DFT results

formula & symmetry & system & functional & remark & result \\
\hline
bare Al(111) & - & band of the antisymmetric Mo-C stretch of C bonded to Mo and O (3 modes per cell) at the reacting site after the step Mo(CO)6 → Mo(CO)5* + CO*, 1.1 nm² cell & r²SCAN+rVV10 & such values missed their lab check in r2SCAN+rVV10; the product may have lower forms & intensity-weighted band center in the harmonic approximation 396 cm^-1 \\
otherwise H-saturated 2×1 Si$_{0.25}$Ge$_{0.75}$(001) surface & - & band of the twist of BH2 bonded to two Si (mixed with the wag of H bonded to B and Si; one mode per cell) at the reacting site after the step B2H6(g) → BH3* + BH3(g) (at the two atoms of one dimer (bare Si and bare Si)), 2.5 nm² cell & rev-vdW-DF2 & the product may have lower forms & vibrational frequency in the harmonic approximation 913 cm^-1 \\
wurtzite GaN & P63mc & Al on Ga's site next to a vacancy of Ga, charge -2, C1 symmetry, local vibrational mode: the 3rd highest of 5 found about its light atoms, in a phonon gap & HSE06 at r²SCAN's lattice & its lab check passed, but had no case like this & vibrational frequency in the harmonic approximation 461 cm^-1 \\
hydroxylated alpha-Al$_{2}$O$_{3}$ (0001) carrying 15.3 × 10¹⁴ bridging OH/cm² & - & band of the symmetric C-H stretch of CH3 bonded to C (one mode per cell) at the reacting site after the step O-SiMe3* + ZnEt2 → O-ZnEt* + SiMe3Et (earlier: SiMe3(NMe2) binds at O-H and loses NMe2 as HNMe2), 1.4 nm² cell & r²SCAN+rVV10 & such values missed their lab check in r2SCAN+rVV10; the product may have lower forms & vibrational frequency in the harmonic approximation 2973 cm^-1; ν$_{anh}$ (Morse estimate) 2842 cm^-1; harmonic vibrational frequency upon H-to-D isotopic substitution 2134 cm^-1 \\
Ge-I & - & substitutional As atom complexed with a substitutional B atom (As$_\text{Ge}$–B$_\text{Ge}$), at the measured lattice, charge 0, C3v symmetry, local vibrational mode: the highest of 2, 2-fold degenerate & HSE06 hybrid DFT & - & harmonic mode frequency ω (64-site supercell, Brillouin zone sampled at one point) 564 cm^-1 \\
α-cristobalite SiO$_{2}$(101) with a single-silanol density of 4.9 nm⁻² & - & gain peak (mostly the antisymmetric deformation of CH3 bonded to O) in the infrared difference spectrum (after less before, reacting groups only, field normal to the surface, 20 cm-1 line width) of the step O-HfCl3* + MeOH → O-HfCl2(OMe)* + HCl (earlier: HfCl4 binds at O-H and loses Cl as HCl), 1.6 nm² cell & r²SCAN+rVV10 & such values missed their lab check in r2SCAN+rVV10; the product may have lower forms & vibrational frequency in the harmonic approximation 1486 cm^-1 \\
β-Si$_{3}$N$_{4}$(0001) surface terminated with 6.0 NH$_{2}$ and 6.0 NH per nm² & - & band of the bend of NH bonded to two Si (the highest in wavenumber of 3 such; one mode per cell) at the reacting site after the step N-H* + HfBr4 → N-HfBr3* + HBr, 1.5 nm² cell & DFT (PBEsol) & such values missed their lab check in r2SCAN+rVV10; the product may have lower forms & vibrational frequency in the harmonic approximation 1265 cm^-1 \\
bixbyite Y$_{2}$O$_{3}$ & - & Ge replacing Y complexed with N replacing O (Ge$_\text{Y}$–N$_\text{O}$), charge +1, C1 symmetry, local vibrational mode: the highest of 4 & HSE06 at r²SCAN's lattice & its lab check passed, but had no case like this & vibrational frequency in the harmonic approximation 677 cm^-1 \\
bare amorphous InGaZnO4 & - & band of the antisymmetric deformation of CH3 bonded to Al (2 modes per cell) at the reacting site after the step AlMe2* → AlMe* + Me* (earlier: AlMe3 monomer dissociates at its bond to Me), 1.2 nm² cell & DFT (PBEsol) & such values missed their lab check in r2SCAN+rVV10; one small patch, and a learned potential made the glass; the product may have lower forms & intensity-weighted band center in the harmonic approximation 1376 cm^-1 \\
pristine Ir(111) slab & - & loss peak (mostly the antisymmetric C-H stretch of CH3 bonded to Si) in the infrared difference spectrum (after less before, reacting groups only, field normal to the surface, 20 cm-1 line width) of the step SiMe3* → SiMe2* + Me* (earlier: SiMe3(NMe2) dissociates at its bond to NMe2), 1.0 nm² cell & r²SCAN+rVV10 & such values missed their lab check in r2SCAN+rVV10; the product may have lower forms & vibrational frequency in the harmonic approximation 3070 cm^-1 \\
rhombohedral perovskite AlLaO$_{3}$ & - & missing La atom complexed with the H interstitial (v$_\text{La}$–H$_\text{i}$), charge -2, C2 symmetry, local vibrational mode: the highest of 2, mainly a stretch of O-H & HSE06 at r²SCAN's lattice & - & vibrational frequency in the harmonic approximation 3748 cm^-1 \\
pristine Ru(0001) slab & - & gain peak (mostly the C-O stretch of CO bonded to Ni and Ru) in the infrared difference spectrum (after less before, reacting groups only, field normal to the surface, 20 cm-1 line width) of the step Ni(CO)4 → Ni(CO)3* + CO*, 1.0 nm² cell & r²SCAN+rVV10 & such values missed their lab check in r2SCAN+rVV10; the product may have lower forms & vibrational frequency in the harmonic approximation 1915 cm^-1 \\
pristine Mo(110) slab & - & band of the O-H stretch of OH bonded to three Mo (one mode per cell) at the reacting site before the step OH* → O* + H* (earlier: OH is adsorbed alone), 1.1 nm² cell & DFT (PBEsol) & such values missed their lab check in r2SCAN+rVV10 & vibrational frequency in the harmonic approximation 3635 cm^-1 \\
Si(100)-(2×1), with one NH2 and one H on each dimer, and every NH2 on the same side of the row & - & band of the Si-N stretch of NH bonded to Mo and Si (mixed with the Mo-N stretch of NH bonded to Mo and Si; the lower in wavenumber of 2 such; one mode per cell) at the reacting site after the step N-H* + MoO2Cl2 → N-MoO2Cl* + HCl, 1.2 nm² cell & r²SCAN+rVV10 & the product may have lower forms & vibrational frequency in the harmonic approximation 589 cm^-1; harmonic vibrational frequency upon H-to-D isotopic substitution 584 cm^-1 \\
2H-MoS$_{2}$ & P6$_{3}$/mmc & C replacing S complexed with C replacing S (C$_\text{S}$–C$_\text{S}$), 2H polytype, at the measured lattice, charge -2, D3h symmetry, local vibrational mode: the highest of 4, shared by the defect's C and C & r2SCAN meta-GGA & - & vibrational frequency in the harmonic approximation 716 cm^-1; harmonic frequency with both ¹²C atoms of the defect replaced by ¹³C 690 cm^-1 \\
pristine Rh(111) slab & - & band of the Rh-N stretch of NH2 bonded to N and Rh (mixed with the skeletal bend at NH bonded to N and two Rh; one mode per cell) at the reacting site after the step N2H4 → NHNH2* + H* (N2H4 dissociates at a bond to H), 1.0 nm² cell & rev-vdW-DF2 & such values missed their lab check in r2SCAN+rVV10; the product may have lower forms & vibrational frequency in the harmonic approximation 403 cm^-1 \\
zinc-blende GaAs & F-43m & Ga on As's site next to N on As's site, charge -2, Cs symmetry, local vibrational mode: the 3rd highest of 3 & PBEsol at r²SCAN's lattice & - & harmonic mode frequency ω (64-site supercell, Brillouin zone sampled at one point) 405 cm^-1 \\
hydroxylated hexagonal La2O3(0001), with 10.0 OH per nm² & - & band of the Hf-Cl stretch of Cl bonded to Hf (one mode per cell) at the reacting site after the step O-H* + O-HfCl3* → (O)2HfCl2* + HCl (earlier: HfCl4 binds at O-H and loses Cl as HCl), 1.2 nm² cell & DFT (PBEsol) & such values missed their lab check in r2SCAN+rVV10; one of several forms of this termination; the product may have lower forms; less sure, as it couples to atoms that were held & vibrational frequency in the harmonic approximation 318 cm^-1 \\
wurtzite AlN & P63mc & B on Al's site next to a vacancy of N, charge +3, Cs symmetry, local vibrational mode: the highest of 2 & r2SCAN meta-GGA & - & vibrational frequency in the harmonic approximation 977 cm^-1; harmonic LVM frequency for ¹⁰B instead of ¹¹B at the defect B site 1005 cm^-1 \\
cubic BAs & F-43m & Si on B's site next to interstitial H, charge 0, C3v symmetry, local vibrational mode: the 2nd highest of 4, a bend or wag of H across its bond to Si, 2-fold degenerate & HSE06 at r²SCAN's lattice & - & harmonic mode frequency ω (64-site supercell, Brillouin zone sampled at one point) 1124 cm^-1 \\
wurtzite ZnO & P6$_{3}$mc & Ga replacing Zn complexed with Na replacing Zn (Ga$_\text{Zn}$–Na$_\text{Zn}$), charge 0, C1 symmetry, local vibrational mode: the highest of 3 found about its light atoms, mostly of atoms other than the defect's Na & r2SCAN meta-GGA & its lab check passed, but had no case like this; the defect has a further local mode, which wasn't calculated & vibrational frequency in the harmonic approximation 672 cm^-1; harmonic wavenumber after ¹⁶O → ¹⁸O isotopic substitution of one oxygen atom 2.21 Å from the defect's sodium 643 cm^-1 \\
4H-SiC & P63mc & C on Si's site next to Ga on Si's site, 4H polytype, charge 0, Cs symmetry, local vibrational mode: the 2nd highest of 3, in a phonon gap & RPBE at r²SCAN's lattice & its lab check passed, but had no case like this & vibrational frequency in the harmonic approximation 688 cm^-1 \\
rutile SnO2 & P42/mnm & N on O's site, charge -1, C2v symmetry, local vibrational mode: the only one, mainly a stretch of Sn-N & HSE06 at r²SCAN's lattice & its lab check passed, but had no case like this & vibrational frequency in the harmonic approximation 883 cm^-1 \\
bare monoclinic HfO2(-111) & - & band of the C-H stretch of CH3 bonded to Si (one mode per cell) at the reacting site after the step SiMe3Cl → SiMe3* + Cl*, 1.3 nm² cell & rev-vdW-DF2 & such values missed their lab check in r2SCAN+rVV10; the product may have lower forms & vibrational frequency in the harmonic approximation 2976 cm^-1 \\
ZrSiO4 & I41/amd & vacancy of Zr next to interstitial H, charge -1, C1 symmetry, local vibrational mode: the 2nd highest of 3, mainly a stretch of Si-O, in a phonon gap & RPBE at r²SCAN's lattice & its lab check passed, but had no case like this & vibrational frequency in the harmonic approximation 752 cm^-1 \\
pristine Cu(110) slab & - & band of the antisymmetric Si-C stretch of CH3 bonded to Si (mixed with the rock of CH3 bonded to Si; one mode per cell) at the reacting site after the step SiMe3(NMe2) → SiMe3* + NMe2*, 1.1 nm² cell & rev-vdW-DF2 & such values missed their lab check in r2SCAN+rVV10; the product may have lower forms & vibrational frequency in the harmonic approximation 654 cm^-1 \\
zinc-blende ZnS(110) slab bearing two intact H$_{2}$S, one SH and one H for every three surface Zn atoms & - & band of the Zn-S stretch of SH bonded to Hf and Zn (mixed with the antisymmetric Hf-Cl stretch of Cl bonded to Hf; 2 modes per cell) at the reacting site after the step S-H* + HfCl4 → S-HfCl3* + HCl, 1.2 nm² cell & rev-vdW-DF2 & the product may have lower forms & intensity-weighted band center in the harmonic approximation 310 cm^-1 \\